Simulation summary

formula & space group & case & method & remark & result & expt. \\
\hline
ordered Hf$_{0.5}$Ti$_{0.5}$SeTe & - & nanosheet & r2SCAN & doubtful & density of states within about 0.2 eV of the Fermi level 0.225 states/eV per atom & - \\
Ga$_4$N$_3$P & No. 215 & - & r2SCAN+D3(BJ) & - & volume 14 Å³/atom & - \\
TlInP$_2$ & No. 160 & -1% (11-20) biaxial strain & r2SCAN & - & volume 26 Å³/atom & - \\
MgZnHf2O6 & R3 & +1% biaxial strain in the (11-20) plane, other dimensions held & r2SCAN & - & computed band gap 4.8 eV & - \\
MgPb$_4$Se$_2$Te$_3$ & No. 119 & - & r2SCAN+SOC & - & volume 40 Å³/atom & - \\
Cs$_2$YAgF$_6$ & No. 225 & +3% (110) biaxial strain & WC & - & energy relative to the unstrained cell 5.752 meV/atom; mean in-plane stress, positive in tension 1.492 GPa & - \\
ZnSe & P6422 & - & PBEsol & doubtful & hole mass (harmonic mean over directions) 0.380 m_e & ZnSe (phase not stated): hole mass 0.6 m_e (300 K, zincblende and wurtzite not distinguished) \\
Hf2Zr3VN6 & P3m1 & - & PET-OMAD-S (machine-learned potential) & without LO-TO splitting & highest zone-center phonon 649 cm-1 & - \\
beta-quartz GeO$_2$ & No. 180 & - & AM05 & - & electron effective mass 0.41 m_e & - \\
Sc2InGaO6 & R3 & -2.25% biaxial strain in the (0001) plane & HSEsol & - & computed smallest direct gap 5.686 eV & - \\
ordered MgS$_{0.5}$Te$_{0.5}$ & No. 156 & - & PET-OMat-S (machine-learned potential) & - & volume 28 Å³/atom & - \\
Cs$_2$AgAsI$_6$ & No. 225 & P = 2 GPa & HSE06@PBE & - & computed smallest direct gap 1.777 eV & - \\
TaNbCo4 & P-3m1 & +2% biaxial strain in the (0001) plane, other dimensions held & MACE-MPA-0 (machine-learned potential) & - & energy relative to the unstrained cell 14.95 meV/atom; mean in-plane stress, positive in tension 8.921 GPa & - \\
TaCu & No. 12 & - & PBE+rVV10L & doubtful: it includes the strain energy of another functional's geometry & formation energy 0.3 eV/atom & - \\
InAl3N4 & P3m1 & at 2 GPa & PET-OMat-S (machine-learned potential) & - & volume 12 Å³/atom & - \\
GaAlO$_3$ & No. 148 & - & LDA & - & hole mass (harmonic mean over directions) 1.596 m_e & - \\